First-principles data

Task: estimate the HSE result for CdCoSnSe4 in I-4 (remark: not the ground state).
Answer: computed band gap 1.72 eV

Task: estimate the SCAN0 result for MgCd3S3Se in P3m1 (+2.4% biaxial strain in the (0001) plane).
Answer: computed band gap 2.95 eV

Task: estimate the GGA-PBEsol result for ZnN6 in C2 (-0.8% biaxial strain in the (001) plane).
Answer: computed band gap 3.44 eV

Q: What does HSE give for FrK3Br4 in Cmmm?
A: The computed band gap is 5.18 eV.